r²SCAN+rVV10 gives rock salt-type GaN:Zn,Ge (25% Zn, 25% Ge, relative to all cations) (relaxed lattice parameters and positions (zero stress), one Ga24Zn12Ge12N48 SQS, no configurational averaging) a N effective coordination number of 5.7 and a mean bond length at N sites of 2.096 angstrom.
rev-vdW-DF2 predicts that the reaction SiHCl3* → SiCl3* + H* on Si-terminated Mo3Si(110) precovered with 3.7 N(CH3)2 per nm² (1.35 nm² surface supercell) (remark: this method missed its lab check on clean surfaces' barriers; the layer rearranges into a higher form than its reference, and a lower one may exist; the search may have missed a lower arrangement of the layer; any barrier to entering the layer is left out) has an E_a,app (from the gas-phase reactant) of 0.26 eV.
harmonic transition-state theory on r²SCAN+rVV10//rev-vdW-DF2 gives the reaction CCHCHCHCO* → CHCHCHC* + CO* on Pt(111) (remark: the same calculation in rev-vdW-DF2 missed its lab check on barriers) a log10 of the rate constant of the forward reaction in s⁻¹ at 200 °C of 7.1, a log10 of the rate constant of the forward reaction in s⁻¹ at 300 °C of 8.3, a log10 of the rate constant of the forward reaction in s⁻¹ at 400 °C of 9.2 and a 300 °C reverse rate constant per site at unit coverages, log10(k/s⁻¹) of 2.5.
LAK on r²SCAN geometries gives an O atom (bonded to 1 In and 2 Ga; 3.33 Å from the defect) at an O vacancy (charge 0; the missing O was bonded to 1 In and 2 Ga; nearest metals Ga at 1.4 Å, In at 1.7 Å, Ga at 2.6 Å, Ga at 3.5 Å and Ga at 3.5 Å) in amorphous In-Ga oxide (In:Ga = 1:5) (remark: such values missed their lab check; a learned potential made the glass; includes a lasting rearrangement of the glass) an oxygen-17 quadrupolar coupling C_Q of 5.55 MHz.
LDA on PBEsol geometries predicts that antisite disorder in Cr3Si in Pm-3n (long-range order parameter 0.75, where 1 is ordered and 0 random, begun with parallel moments) has a density of states at the Fermi level of 0.80 states/(eV atom) and a total energy per atom referenced to the perfect lattice of 0.131 eV atom⁻¹.
RPBE//rev-vdW-DF2 predicts that the reaction Hf(NH2)Cp2Cl2* → Hf(NH2)Cp2Cl* + Cl* on Hf/N-terminated HfN(100) (remark: an adsorbate's ring lies on the surface, and has nearly left its metal) has a barrier height from the adsorbed reactant to the transition state of 0.57 eV.
HSE gives a Si dangling bond back-bonded to three Si atoms near the HfO2/Si(001) interface (0.6 Å into the Si from interface 1, the upper (001) face of Si against HfO2, total charge 0, reaction: Si-F + H2O → Si-OH + HF) (remark: one path at one site in one model; the bonds that change differ from those named; an end point may not be fully relaxed; not checked against measurements) a reactant-state energy measured from the neutral passivated site and a gas-phase H2O molecule at infinite separation of 0.04 eV.
r²SCAN on r²SCAN+rVV10 geometries predicts that the reaction P=O + H2 → P(H)-OH of one molecule with one P=O bond in borophosphosilicate glass with three B and two P to 14 Si (modelled as Si28B6P4O75) (at one 1.45 Å bond picked as typical, with the attacked P bonded to O at 1.45, O at 1.57, O at 1.57 and O at 1.58 Å, and the double bond's O to 1 P) (remark: not checked against measurements; the glass is a bond-switching model) has a pre-reaction complex (PRC) formation energy from the free gas molecule and the empty glass host of -0.02 eV.
DD-PBE0 on HSE06 geometries predicts that the Si_{Hf}–W_{Hf} pair in ordered Hf0.5Zr0.5O2 in Pc (polar orthorhombic phase, Hf and Zr in alternate (001) planes, charge +1, spin 1/2, about C1 symmetry, nucleus: Hf with 7 O at 2.02 to 2.29 Å, 3.75 Å from the atom with the most spin) has a Voronoi spin population of the atom of 0.004 electrons.
rev-vdW-DF2//r²SCAN+rVV10 predicts that a neutral Bi atom on Sb's site in clean (110)-oriented GaSb surface (surface cell area 1.58 nm²) (remark: r2SCAN+rVV10 missed its lab check) has a surface segregation energy from the 6th atomic layer, negative if favorable of -0.29 eV, a ΔE_seg from layer 6 to layer 2, negative when the atom prefers layer 2 of -0.04 eV, a segregation energy, 6th atomic layer → 3rd atomic layer (negative = favourable) of -0.04 eV and a segregation energy from the sixth to the fourth atomic layer, negative if favourable of -0.01 eV.
harmonic transition-state theory on optB88-vdW//rev-vdW-DF2 predicts that the CH2* → CH* + H* step on the (001) face of Al/Cu-terminated η2-CuAl, indexed with b < c < a (remark: the same calculation in rev-vdW-DF2 missed its lab check on barriers) has a log10 of the rate constant of the forward reaction in s⁻¹ at 200 °C of -3.6, a log10 of the rate constant of the forward reaction in s⁻¹ at 300 °C of -0.7, a log10 of the rate constant of the forward reaction in s⁻¹ at 400 °C of 1.4 and a 300 °C reverse rate constant per site at unit coverages, log10(k/s⁻¹) of 2.7.
RPBE predicts that Si dangling bond back-bonded to two Si and one O near the Al2O3/Si(001) interface (0.6 Å into the Si from interface 1, the upper (001) face of Si against Al2O3, total charge 0, reaction: Si• + HF → Si-F + H) (remark: one path at one site in one model; not checked against measurements) has an energy of the separated products relative to the separated reactants of 0.56 eV.
r²SCAN on HSE06 geometries predicts that the Be_{Si}–Mg_{Si} pair in 4H-silicon carbide in P6_3mc (4H polytype, charge 0, spin 1, on the hexagonal site of Si and the hexagonal site of Si, about C1 symmetry, nucleus: C with 1 Be at 1.79 Å, 2 Si at 1.85 to 1.86 Å and 1 Mg at 2.14 Å, 3.58 Å from the atom with the most spin) (remark: may be spin-contaminated) has a Voronoi spin population of the atom of 0.295 electrons.
PBEsol on HSE06 geometries predicts that Au on Si's site next to interstitial Li in diamond cubic Si in Fd-3m (charge -1, spin 1/2, about C1 symmetry) has a net unpaired spin on all gold atoms combined of 0.15 electrons, a net unpaired spin on all lithium atoms combined of 0.02 electrons and a net unpaired spin on all silicon atoms combined of 0.83 electrons.
rev-vdW-DF2 gives the reaction HCl* → Cl* + H* on Si-terminated NbSi2(10-12) precovered with 13.7 F per nm² (1.53 nm² surface supercell) (remark: this method missed its lab check on clean surfaces' barriers; the surface itself rearranges; the layer rearranges into a higher form than its reference, and a lower one may exist; may include a further rebuilding of the surface) a barrier height from the adsorbed reactant to the transition state of 0.40 eV and a reverse activation barrier from the separately adsorbed products of 1.29 eV.
r²SCAN molecular dynamics gives one impact of a neutral 75 eV Ar atom on fluorinated monoclinic HfO2(-111) surface with 18.3 F atoms per nm² (impinging along the normal, aimed 0.1 Å from the highest Hf, with the line 0.54 Å from an F atom 1.8 Å over the top and 0.10 Å from an Hf atom in the top level, surface at 0 K) (remark: one trajectory, not a mean) a largest depth attained by Ar along the inward normal from the uppermost host atom (negative above it) of -1.37 angstrom, a distance of closest approach between the projectile and any F atom of 1.24 angstrom, a distance of closest approach between the projectile and any Hf atom of 1.67 angstrom, a distance of closest approach between the projectile and any O atom of 1.85 angstrom, a maximum recoil energy E_r,max of O slab atoms of 3.27 eV and a maximum recoil energy E_r,max of Hf slab atoms of 8.71 eV.
r²SCAN gives the Cu_{Ga}–N_{As} pair in zincblende gallium(III) arsenide (charge-state-specific ground-state geometry) an ε(1−/2−) − E_v of 0.39 eV, a d(E_T − E_V)/dp, -1/-2 level of 5 meV/GPa and a pressure derivative of the (-1/-2) level depth below the conduction-band minimum of 106 meV/GPa.
LC-ωPBE-D3(BJ)/SMD//B3LYP-D4 gives the aqueous cleavage of the Si-Ge bond of SiH(GeH3)F-GeH3 (a cluster model of SiGe) by OH⁻ (3 further explicit waters, etchant at 1 mol/L, associative path) (remark: this method missed its lab check; the change with temperature is unreliable; ωB97M-V's barriers for Ge and SiGe are far above those from measured etch rates) a log10 of the Eyring rate constant per bond (s⁻¹) at 80 °C and 1 M etchant of 6.1.
optB86b-vdW on r²SCAN geometries gives Y on Os's site in OsAl in Pm-3m (rich limits set by the pure elements or spontaneous vacancies, ignoring other compounds) (remark: not checked against measurements) a solution energy of Y under Os-rich conditions, relative to bulk Y of 1.22 eV and a solution energy of Y under Al-rich conditions, relative to bulk Y of 0.49 eV.
GGA-PBEsol gives Li migration by the vacancy mechanism in wurtzite BeO in P63mc (path: the lowest for long-range travel within one plane, on Be's site, paired with a vacancy of Be, charge -3) (remark: the pair may not be bound; a rival form or path lies close; not checked against measurements) a minimum eigenvalue of ΔP_ij = P_ij(saddle) − ⟨P_ij(ground state)⟩, averaged over orientations, P being the elastic dipole tensor (positive for expansion) of -6.0 eV, a middle principal value of the elastic dipole difference between the transition state and the orientational average of the ground state, positive for expansion of -1.7 eV and a max. principal value of the migration dipole tensor, transition state minus orientational average of the ground state (> 0 for expansion) of 4.9 eV.
r²SCAN+rVV10 predicts that non-polar orthorhombic (Pbcn) Hf0.5Zr0.5O2 with Se on 3.12% of the anion sites (stress-free, one quasi-random Hf16Zr16O62Se2 cell) has a Se effective coordination number of 3.8 and a mean bond length at Se sites of 2.617 angstrom.
rev-vdW-DF2 predicts that the reaction Si2H6* → SiH3SiH2* + H* on Si-terminated MnP-type RhSi(011) (axes b < a < c) precovered with 4.4 CH2CHCH2 per nm² (1.58 nm² surface supercell) (remark: this method missed its lab check on clean surfaces' barriers; an adsorbed state may be short-lived; the barrier may be too high, as the path starts above the reactants' lowest state; the layer rearranges into a higher form than its reference, and a lower one may exist; the saddle is mainly another motion than the bond's breaking) has a barrier height from the adsorbed reactant to the transition state of 1.11 eV.
rev-vdW-DF2//r²SCAN+rVV10 predicts that the reaction Co(NMe2)* + Cl* + HNMe2(g) → Co(NMe2)2* + HCl(g) at a top Co atom (originally bonded to 5 Cl) on (10-14)-oriented CoCl2 surface (surface unit cell of 1.49 nm²) (remark: not checked against measurements; its electronic state is in doubt) has a reaction energy ΔE for taking up the ligand of 0.65 eV.
ωB97M-V/C-PCM//B3LYP-D4 predicts that the aqueous cleavage of the Ge-O bond of Ge(OGeH3)2(OH)-OGeH3 (a cluster model of GeO2) by acid hydrolysis with H3O⁺ (3 further explicit waters, etchant at 1 mol/L, associative path) (remark: this method missed its lab check; the change with temperature is unreliable; probably too high, as the hydronium must stay beside the bond) has a log10 of the Eyring rate constant per bond (s⁻¹) at 80 °C and 1 M etchant of 4.0 and a log10 of the Eyring rate constant per bond (s⁻¹) at 160 °C and 1 M etchant of 3.6.